compound	symmetry	case	method	adsorption energy of whole CH4 in r2SCAN [eV]
InGa3As4	P-43m	(100) surface	r2SCAN	-0.06